DFT results

At the DFT (r2SCAN) level, Ti2Pd6Au (C2/m) shows a calculated band gap with SOC of 0.00 eV.
At the hybrid DFT (HSE06) level, TaGa11La6O28 (No. 5) shows a calculated band gap with SOC of 5.30 eV.